First-principles data

1. In₂O₃ in the amorphous state, O atom (bonded to 4 In at 2.11 to 2.36 Å), defect-free, melt-quenched sample 1: LAK on r²SCAN geometries (remark: such values missed their lab check; a learned potential made the glass) quadrupole coupling C_Q of ¹⁷O 3.08 MHz
2. a-InGaZnO₄ (low density, 5.24 g/cc), O atom (bonded to 2 In and 2 Zn at 1.98 to 2.19 Å), defect-free, melt-quenched sample 2: LAK on r²SCAN geometries (remark: such values missed their lab check; a learned potential made the glass) quadrupole coupling C_Q of ¹⁷O -1.95 MHz
3. amorphous In-Ga-O with In:Ga = 2:1, O atom (bonded to 4 In; 3.64 Å from the defect) at an O vacancy (charge +2; the missing O was bonded to 3 In and 1 Ga; nearest metals In at 2.1 Å, Ga at 2.1 Å, In at 2.4 Å, In at 2.7 Å and Ga at 3.1 Å): r²SCAN (remark: such values missed their lab check; a learned potential made the glass) quadrupole coupling C_Q of ¹⁷O 2.77 MHz, field-gradient asymmetry η 0.53
4. a-InGaZnO (In:Ga:Zn = 3:1:2), O atom (bonded to 3 In at 1.99 to 2.19 Å), defect-free, melt-quenched sample 4: HSE06 on r²SCAN geometries (remark: such values missed their lab check; a learned potential made the glass) quadrupole coupling C_Q of ¹⁷O -5.42 MHz
5. amorphous Ga-Zn oxide (Ga:Zn = 1:5), O atom (bonded to 1 Ga and 3 Zn; 3.12 Å from the defect) at interstitial H (charge -1; as H on metal; nearest metals Zn at 1.6 Å, Zn at 1.7 Å, Zn at 2.2 Å, Zn at 2.8 Å and Zn at 3.2 Å): LAK on r²SCAN geometries (remark: such values missed their lab check; a learned potential made the glass; usually not the lowest form at this charge; includes a lasting rearrangement of the glass) quadrupole coupling C_Q of ¹⁷O 1.22 MHz
6. a-InGaZnO (In:Ga:Zn = 4:1:1), O atom (bonded to 3 In and 1 Zn; 3.46 Å from the defect) at interstitial H (charge -1; as a hydroxyl; nearest metals Ga at 2.3 Å, In at 2.4 Å, In at 2.6 Å, Zn at 2.7 Å and In at 2.7 Å): LAK on r²SCAN geometries (remark: such values missed their lab check; a learned potential made the glass; metals trap two of the electrons, and in HSE06 such forms are almost never as stable as charge +1) quadrupole coupling C_Q of ¹⁷O 2.45 MHz
7. a-InGaZnO (In:Ga:Zn = 2:1:3), O atom (bonded to 4 In; 3.05 Å from the defect) at interstitial H (charge -1; as H on metal; nearest metals Zn at 1.6 Å, Zn at 1.7 Å, In at 2.9 Å, In at 3.1 Å and Zn at 3.3 Å): HSE06 on r²SCAN geometries (remark: such values missed their lab check; a learned potential made the glass; usually not the lowest form at this charge) quadrupole coupling C_Q of ¹⁷O -1.19 MHz
8. amorphous In-Ga-Zn oxide (In:Ga:Zn = 1:3:2), O atom (bonded to 2 Ga and 1 Zn; 2.74 Å from the defect) at an O vacancy (charge 0; the missing O was bonded to 1 In and 3 Ga; nearest metals Ga at 1.4 Å, Ga at 1.5 Å, Ga at 2.4 Å, In at 2.4 Å and Ga at 3.2 Å): LAK on r²SCAN geometries (remark: such values missed their lab check; a learned potential made the glass) quadrupole coupling C_Q of ¹⁷O -5.55 MHz
9. amorphous In-Zn-O with In:Zn = 1:5, O atom (bonded to 1 In and 3 Zn; 3.33 Å from the defect) at an O vacancy (charge 0; the missing O was bonded to 4 Zn; nearest metals Zn at 1.4 Å, Zn at 1.7 Å, Zn at 2.1 Å, Zn at 2.5 Å and Zn at 3.6 Å): LAK on r²SCAN geometries (remark: such values missed their lab check; a learned potential made the glass) quadrupole coupling C_Q of ¹⁷O 1.70 MHz
10. amorphous Ga2O3, O atom (bonded to 3 Ga; 2.51 Å from the defect) at an O vacancy holding two H (charge 0; as two H on metals; the missing O was bonded to 3 Ga; nearest metals Ga at 1.6 Å, Ga at 1.8 Å, Ga at 2.7 Å, Ga at 2.8 Å and Ga at 3.4 Å): HSE06 on r²SCAN geometries (remark: such values missed their lab check; a learned potential made the glass) quadrupole coupling C_Q of ¹⁷O 4.57 MHz
11. a-InGaZnO (In:Ga:Zn = 1:1:2), O atom (bonded to 1 Ga and 2 Zn; 2.78 Å from the defect) at an O vacancy holding two H (charge +2; as one H on metal and a hydroxyl; the missing O was bonded to 2 In and 2 Zn; nearest metals Zn at 1.8 Å, In at 2.1 Å, In at 2.4 Å, Zn at 3.0 Å and Ga at 3.4 Å): LAK on r²SCAN geometries (remark: such values missed their lab check; a learned potential made the glass) quadrupole coupling C_Q of ¹⁷O 4.61 MHz
12. amorphous Ga-Zn oxide (Ga:Zn = 2:1), O atom (bonded to 3 Ga at 1.83 to 2.04 Å), defect-free, quenched sample 1: r²SCAN (remark: such values missed their lab check; a learned potential made the glass) quadrupole coupling C_Q of ¹⁷O 5.57 MHz, field-gradient asymmetry η 0.45